DFT results

r2SCAN+rVV10 run on CdBeSe2 in Pna21, (210) surface finished: surface energy = 0.52 J/m²
DFT-r2SCAN run on Cs16ClF15(111) slab in Fm-3m, No. 225 (remark: perhaps lowered by a distortion) finished: surface energy = 0.19 J/m²
DFT-r2SCAN run on Ni3RuSi4(010) slab in Pm, No. 6, spin polarisation off finished: surface energy = 1.97 J/m²
DFT-r2SCAN run on WN2(10-10) slab in P6_422, No. 181 (remark: may be polar) finished: surface energy = 1.92 J/m²
DFT-r2SCAN run on MnTaNbO6 in P21212, (031) surface finished: surface energy = 1.13 J/m²
DFT-r2SCAN run on TaNb4C5 in Immm, (105) surface finished: surface energy = 1.60 J/m²
DFT-r2SCAN run on Ag2CdSiS4 in Pc, (032) surface (remark: perhaps lowered by a distortion) finished: surface energy = 0.32 J/m²
DFT-r2SCAN run on Mg4Ga7AlSn4N16(102) slab in I-4, No. 82 (remark: may be polar) finished: surface energy = 2.46 J/m²
DFT-r2SCAN run on HfRhGa(110) slab in Pnma, No. 62 finished: surface energy = 1.77 J/m²
DFT-r2SCAN run on ordered UGa0.5Al1.5(01-15) slab in R-3m, No. 166 finished: surface energy = 1.35 J/m²
DFT-r2SCAN run on Pt6CuGa(331) slab in Fm-3m, No. 225 finished: surface energy = 1.77 J/m²
DFT-r2SCAN run on ErCu3Se3 in P-31m, (0001) surface finished: surface energy = 0.38 J/m²
DFT-r2SCAN run on SrSc2O4 in Cmcm, (110) surface finished: surface energy = 1.11 J/m²
r2SCAN+rVV10 run on AgGaTeSe(221) slab in Cc, No. 9 finished: surface energy = 0.46 J/m²
DFT-r2SCAN run on BaMg7Cd24Te32(113) slab in Fmm2, No. 42 finished: surface energy = 0.39 J/m²
r2SCAN+rVV10 run on Au2TiAl(331) slab in Fm-3m, No. 225 finished: surface energy = 1.57 J/m²
DFT-r2SCAN run on HgCd7Al8Sb8Te8(110) slab in P1, No. 1 finished: surface energy = 0.48 J/m²
DFT-r2SCAN run on Zr6N(11-21) slab in P-31m, No. 162 finished: surface energy = 1.82 J/m²
DFT-r2SCAN run on ZrAl2Ge(110) slab in I4/mmm, No. 139 finished: surface energy = 1.29 J/m²
DFT-r2SCAN run on Cs2SiP2(100) slab in Ibam, No. 72 finished: surface energy = 0.16 J/m²
DFT-r2SCAN run on ordered Mg0.2Hg0.8Te(132) slab in I-4, No. 82 finished: surface energy = 0.19 J/m²
DFT-r2SCAN run on Au3HfTe4 in P-43m, (211) surface finished: surface energy = 0.41 J/m²
r2SCAN+U run on Ti2VO4 in Fdd2, (100) surface finished: surface energy = 1.61 J/m²
DFT-r2SCAN run on zircon-type YAsO4 in I41/amd, (310) surface finished: surface energy = 0.88 J/m²